At the revTPSS level, Sc_Yb in antiperovskite Yb₃PbO (4.17% Sc doping) (remark: doubtful) shows a D(E) averaged from about 0.4 eV below to about 0.4 eV above EF of 0.131 states/eV per atom.
According to HSEsol, cubic lithium barium tantalum oxide Li₃BaTa₄O₁₂ (No. 204) (remark: doubtful: the average over energy may be far from the value at the Fermi level itself, and can even change the other way) has a D(E) averaged from about 0.4 eV below to about 0.4 eV above EF of 0.122 states/eV per atom.
At the HSE level, monoclinic Ag₄Hf₂S₄TeSe (No. 8) shows an enthalpy of formation of -0.82 eV/atom.
At the AM05 level, V_Te⁰ (site 1 of 2) in rhombohedral Ge₄SSeTe₂ (No. 160) (relative to the pure elements, supercell of 32 atoms) (remark: doubtful: it includes the strain energy of another functional's geometry) shows a formation enthalpy of 2.48 eV.
According to r²SCAN, tetragonal yttrium rhodium silicide Y₂RhSi₂ (No. 127) has a lattice parameter a of 6.561 Å, a unit-cell edge length c of 4.441 Å, a crystal density of 5.852 g/cm^3, a mean distance to the closest neighbouring atom of 2.639 Å and a closest atom–atom distance of 2.471 Å.
According to PET-MAD-S 1.6 (machine-learned potential), tetragonal hafnium antimonide Hf₅Sb₄ (No. 87) has an enthalpy of formation of -0.52 eV/atom.
At the LAK level, Ru_Se⁰ in cubic ruthenium diselenide (selenium-rich, 24 atoms/cell) (remark: doubtful: it includes the strain energy of another functional's geometry) shows a formation enthalpy of 4.21 eV.
At the PET-OMAD-S (machine-learned potential) level, the monoclinic rubidium superoxide(010) surface (No. 15) (9.0 Å thin film) shows a surface energy of 0.22 J m-2.
According to HSE, triclinic ordered Ta₀.₅Nb₀.₅P₂ (No. 2) (remark: doubtful: it includes the strain energy of another functional's geometry) has an E_mix (ref. NbP₂ and TaP₂, both C2/m) of -0.238 meV per atom.
According to SOGGA, the tetragonal intermetallic La₄CoBi₂(100) surface (No. 139) (12.4 Å thin film) (remark: doubtful: it includes the strain energy of another functional's geometry) has a surface energy of 0.82 J m-2.
According to HSE12s, La_Y in tetragonal intermetallic YZnIn₂ (No. 123) (1 out of 8) has a D(E) averaged from about 0.4 eV below to about 0.4 eV above EF of 0.319 states/eV per atom.
According to GGA-PBEsol, the tetragonal niobium titanium molybdenum carbide Nb₂TiMoC₄(100) surface (No. 119) (11.0 Å thin film) has a calculated band gap of 0.00 eV.